First-principles data

| Formula | System | Functional | Remark | E_des of the gaseous product [eV] |
|---|---|---|---|---|
| F-terminated α-cristobalite SiO2(101) (4.9 F nm⁻²) | etch step (*O)3SiF + HF(g) + H2O(g) → (*O)2SiF2 + *OH + H2O(g) (HF breaking the Si-O back bond, with H2O as the proton's relay), computational cell spanning 1.63 nm² in the surface plane | RPBE//r2SCAN+rVV10 | not checked against measurements; a better way to the gas may need less | 0.26 |